DFT results

[ωB97M-V//ωB97X-D3(BJ)] gas-phase DEA reaction BOCl + e⁻ → BO + Cl⁻ (remark: not checked against measurements): thermochemical onset at 0 K = 1.68 eV
[r2SCAN meta-GGA] amorphous In-Ga-Zn oxide (In:Ga:Zn = 2:2:1), In atom (bonded to 6 O; 2.86 Å from the defect) at interstitial H (charge +1; as a hydroxyl; nearest metals Ga at 2.4 Å, Zn at 2.5 Å, Ga at 2.5 Å, Ga at 2.8 Å and In at 2.9 Å) (remark: not checked against measurements; a learned potential made the glass; includes a lasting rearrangement of the glass; without the cell's charged background, about 0.2 eV higher per unit of positive charge; with the core hole its sign may differ): In 1s BE shift (initial state only) vs. mean In BE of the defect-free film = -0.08 eV, ΔEB(In 1s, initial state) with respect to the same site in the defect-free cell = -0.14 eV
[r²SCAN on PBEsol geometries] Mo (space group Im-3m), Mo-site Ag impurity at the screw dislocation (b = 1/2⟨111⟩), Burgers vector b = 1/2⟨111⟩, ξ = ⟨111⟩, linear defect density of 1 per 8.1 Å (remark: this method missed its lab check in other metals): Eb to the dislocation, positive if attractive = 0.93 eV
[r²SCAN-D4/SMD//B3LYP-D4 with no outer waters] aqueous speciation reaction [TaO(OH)₃(H₂O)₂] + HNO₂ = [Ta(NO₂)(OH)₄(H₂O)] + H₂O, ligand, in any protonation state: nitrite (remark: not checked against measurements, and ωB97M-V/SMD's mean absolute error on binding constants is 8.1 log units): log K at 25 °C = 4.7